Within r²SCAN on r²SCAN+rVV10 geometries, a surface Si atom (bonded to H, Si and Ge, and to C of the adsorbate; level with the adsorbate-free surface's top heavy atom) beside intact adsorbed CH2 on Si0.5Ge0.5(100)-(2×1) with the dangling bond of every dimer atom saturated by one H (coverage 0.82 per nm²) (remark: one random arrangement of the alloy; partly dissociated, with a bond stretched by over 18%; at best metastable, as a reacted form is lower; a bond of the surface opens) is found to have a Q_Bader of Si (ground state) of 1.45 e and a q_Bader(Si) with the core hole (hole charge included) of 0.27 e.
A surface Si atom (bonded to 4 Si, and to N of the adsorbate; 0.1 Å above the adsorbate-free surface's top heavy atom) beside intact adsorbed SiMe3(NMe2) on bare 2×2 adatom–rest-atom reconstructed (111) face of Si (coverage 0.65 per nm²) was studied in r²SCAN on r²SCAN+rVV10 geometries (remark: the real surface's full reconstruction is left out), where its Q_Bader of Si (ground state) equals 0.38 e and its q_Bader(Si) with the core hole (hole charge included) equals -0.42 e.
Within r²SCAN on r²SCAN+rVV10 geometries, a surface Si atom (bonded to 3 N, and to C of the adsorbate; 0.2 Å below the adsorbate-free surface's top heavy atom; one of 2 alike) beside reacted MgCp2 (split into C5H5Mg (on N and Si) and C5H5 (on Si)) on β-Si3N4 (0001) surface without adsorbates (coverage 0.67 per nm²) (remark: the surface is metastable, as it has a lower form; other products may be lower) is found to have a Q_Bader of Si (ground state) of 2.95 e, a q_Bader(Si) with the core hole (hole charge included) of 2.52 e and a highest minus lowest initial-state Si 2p3/2 core-level shift (CLS) among like atoms of 0.09 eV.
Within r²SCAN on r²SCAN+rVV10 geometries, a surface Si atom (bonded to 4 O, and to N of the adsorbate; 1.2 Å below the adsorbate-free surface's top heavy atom) beside intact adsorbed HfCp(NMe2)3 on amorphous SiO2 with 4.1 F per nm² (coverage 0.69 per nm²) (remark: one small patch, and a learned potential made the glass; the surface is metastable, as it has a lower form) is found to have a Q_Bader of Si (ground state) of 3.21 e and a q_Bader(Si) with the core hole (hole charge included) of 3.28 e.
A Si atom (in a molecule with no bond to the surface; bonded to 3 O and C) of intact adsorbed (3-aminopropyl)triethoxysilane on hydroxyl-covered (0001) face of alpha-Al2O3 bearing 15.3 bridged OH groups per square nanometre (coverage 0.73 per nm²) was studied in r²SCAN on r²SCAN+rVV10 geometries, where its Q_Bader of Si (ground state) equals 3.09 e, its q_Bader(Si) with the core hole (hole charge included) equals 2.92 e and its Bader electrons gained by the adsorbate upon core-hole creation (overestimates the charge transfer) equals 0.07.
Within r2SCAN, the Ti_Si-C_i complex in 4H-silicon carbide (4H polytype, charge 0, on the Si site with 4 C at 1.88 to 1.89 Å and the C site with 4 Si at 1.89 Å) is found to have a Si Bader charge averaged over 2 atoms located 2.9 Å from the center of the defect of 2.74 e, a C Bader charge averaged over 2 atoms located 3.1 Å from the center of the defect of -2.71 e, a Si Bader charge averaged over 2 atoms located 3.6 Å from the center of the defect of 2.73 e, a Bader charge on a single C atom at 3.7 Å from the defect centre of -2.71 e, a Bader charge on a single Si atom at 3.9 Å from the defect centre of 2.74 e and a Bader charge on a single Si atom at 4.4 Å from the defect centre of 2.73 e.
Within r²SCAN on r²SCAN+rVV10 geometries, a surface Si atom (bonded to 3 Si and 4 Ti, and to O of the adsorbate; level with the adsorbate-free surface's top heavy atom) beside intact adsorbed SO2 on clean C54-TiSi2(001) (coverage 0.64 per nm²) (remark: the thin slab distorts; the surface is metastable, as it has a lower form; at best metastable, as a reacted form is lower) is found to have a Q_Bader of Si (ground state) of 0.07 e and a q_Bader(Si) with the core hole (hole charge included) of -0.49 e.
A Si atom (bonded to 3 H and Si) of intact adsorbed Si2H6 on bare monoclinic HfO2(-111) (coverage 0.76 per nm²) was studied in r²SCAN on r²SCAN+rVV10 geometries (remark: at best metastable, as a reacted form is lower), where its Q_Bader of Si (ground state) equals 1.60 e, its q_Bader(Si) with the core hole (hole charge included) equals 0.92 e and its Bader electrons gained by the adsorbate upon core-hole creation (overestimates the charge transfer) equals 0.22.
Within r²SCAN on r²SCAN+rVV10 geometries, a Si atom (in Cl2Si; bonded to 2 Cl, and to 2 Ge of the surface) of the adsorbed product of the step SiCl3* → SiCl2* + Cl* (earlier: Si2Cl6 dissociates at its bond to SiCl3; SiCl3 = trichlorosilyl) on clean Ge(100)-p(2×2) surface with asymmetric dimers (coverage 0.78 per nm²) (remark: the product may have lower forms) is found to have a Q_Bader of Si (ground state) of 1.54 e, a q_Bader(Si) with the core hole (hole charge included) of 0.87 e and a Bader electrons gained by the adsorbate upon core-hole creation (overestimates the charge transfer) of 0.97.